## GaNaSeTe (P-6m2)
PBE+D3(BJ) results
remark: doubtful
cell parameter a: 4.212 Å
cell parameter along the c axis: 15.38 Å

## Al<sub>9</sub>Hg<sub>3</sub>FeSi<sub>5</sub> (P-62m)
DFT-PBE results
cell parameter a: 6.845 Å
cell parameter along the c axis: 7.927 Å

## ordered NbAs<sub>0.5</sub>P<sub>0.5</sub> (Cm), -2% uniaxial deformation along [001]
DFT-PBEsol results
cell parameter a: 11.97 Å
b-axis lattice constant: 3.410 Å
cell parameter along the c axis: 9.921 Å
theoretical density: 7.466 g/cm³
⟨d<sub>NN</sub>⟩: 2.530 Å
shortest As–X distance (X in the first shell): 2.573 Å

## Al4As3PO16 (I-4), +1.5% uniaxial strain along [001]
DFT-PBE results
cell parameter a: 7.237 Å
cell parameter along the c axis: 15.43 Å
theoretical density: 2.546 g/cm³
⟨d<sub>NN</sub>⟩: 1.679 Å
shortest Al–X distance (X in the first shell): 1.756 Å
longest Al bond length in the first coordination shell: 1.767 Å

## AlIn<sub>3</sub>Sc<sub>2</sub>N<sub>6</sub> (Pm), -2% uniaxial deformation along [100]
DFT-r2SCAN results
cell parameter a: 5.409 Å
b-axis lattice constant: 3.229 Å
cell parameter along the c axis: 7.875 Å
theoretical density: 6.584 g/cm³
⟨d<sub>NN</sub>⟩: 2.192 Å
shortest N–X distance (X in the first shell): 2.110 Å

## AlB<sub>3</sub>N<sub>4</sub> (Pmm2)
PBE+D3(BJ) results
cell parameter a: 2.640 Å
cell parameter along the c axis: 4.706 Å
theoretical density: 2.417 g/cm³
⟨d<sub>NN</sub>⟩: 1.500 Å

## silver bismuth tetraiodide (Imma)
DFT-r2SCAN results
cell parameter a: 8.686 Å
b-axis lattice constant: 8.820 Å
cell parameter along the c axis: 12.62 Å
theoretical density: 5.666 g/cm³
⟨d<sub>NN</sub>⟩: 3.058 Å
shortest I–X distance (X in the first shell): 3.008 Å

## barium dititanate (C2/m), +1.5% (001) biaxial strain
DFT-PBE results
cell parameter a: 17.29 Å
b-axis lattice constant: 3.964 Å
cell parameter along the c axis: 9.490 Å
theoretical density: 4.928 g/cm³
⟨d<sub>NN</sub>⟩: 1.997 Å
shortest O–X distance (X in the first shell): 1.735 Å
measured: unstrained BaTi2O5 (monoclinic, C2): density = 5.2 g/cm³ (single crystal)

## MgHfFe2Pt2 (Imm2), +1% biaxial strain in the (001) plane
DFT-PBE results
cell parameter a: 4.877 Å
b-axis lattice constant: 5.433 Å
cell parameter along the c axis: 7.204 Å
theoretical density: 12.26 g/cm³
⟨d<sub>NN</sub>⟩: 2.632 Å
shortest Pt–X distance (X in the first shell): 2.560 Å

## tellurium-I
PBE+D3(BJ) results
cell parameter a: 4.298 Å
cell parameter along the c axis: 5.955 Å
theoretical density: 6.673 g/cm³
⟨d<sub>NN</sub>⟩: 2.907 Å
measured: a = 4.45, c = 5.95 Å (hexagonal, helical chains, 295 K), density = 6.24 g/cm³ (hexagonal (trigonal symmetry), 298 K)

## Ti<sub>2</sub>HfBa<sub>3</sub>O<sub>9</sub> (P4/mmm), +2% uniaxial deformation along [001]
DFT-PBE results
cell parameter a: 4.076 Å
cell parameter along the c axis: 12.43 Å
theoretical density: 6.676 g/cm³
⟨d<sub>NN</sub>⟩: 2.194 Å
shortest Hf–X distance (X in the first shell): 2.038 Å
longest Hf bond length in the first coordination shell: 2.176 Å

## ordered Hf<sub>0.4</sub>Ti<sub>0.6</sub>N (C2/m), +1.5% uniaxial deformation along [001]
DFT-r2SCAN results
cell parameter a: 10.24 Å
b-axis lattice constant: 3.081 Å
cell parameter along the c axis: 7.662 Å
theoretical density: 9.013 g/cm³
⟨d<sub>NN</sub>⟩: 2.123 Å
shortest Hf–X distance (X in the first shell): 2.142 Å

## Fe3NiAs2 (Pmc21)
DFT-PBE results
cell parameter a: 3.685 Å
b-axis lattice constant: 6.835 Å
cell parameter along the c axis: 5.984 Å

## AlIn<sub>5</sub>N<sub>4</sub>P<sub>2</sub> (Cm)
DFT-PBE results
cell parameter a: 13.79 Å
b-axis lattice constant: 3.666 Å
cell parameter along the c axis: 8.867 Å
theoretical density: 5.548 g/cm³
⟨d<sub>NN</sub>⟩: 2.172 Å
interaxial angle β in the conventional cell: 106.3 deg

## PdPtW (Imm2), -3.6% (001) biaxial strain
DFT-PBEsol results
cell parameter a: 2.657 Å
b-axis lattice constant: 3.780 Å
cell parameter along the c axis: 8.458 Å
theoretical density: 18.98 g/cm³
⟨d<sub>NN</sub>⟩: 2.657 Å
shortest W–X distance (X in the first shell): 2.657 Å

## ordered NbW<sub>0.5</sub>Mo<sub>0.5</sub> (Pmm2), -1% (001) biaxial strain
DFT-PBE results
cell parameter a: 3.195 Å
b-axis lattice constant: 4.521 Å
cell parameter along the c axis: 9.271 Å
theoretical density: 11.55 g/cm³
⟨d<sub>NN</sub>⟩: 2.759 Å
shortest Nb–X distance (X in the first shell): 2.768 Å